Task: estimate the GGA-PBEsol result for hexagonal TmZnAl intermetallic (P6₃/mmc).
Answer: unit-cell parameter a 4.484 Å, c lattice constant 6.826 Å, density 7.302 g/cc and average nearest-neighbor distance ⟨dNN⟩ 2.759 Å

Task: estimate the r²SCAN result for monoclinic SnTiZrPb₃O₉ (Cm) (ε_biax = -1% in the (010) plane).
Answer: unit-cell parameter a 10.05 Å, b-axis length 5.767 Å, c lattice constant 7.015 Å, density 8.365 g/cc, average nearest-neighbor distance ⟨dNN⟩ 2.070 Å and shortest Sn–neighbor distance in the first coordination shell 2.005 Å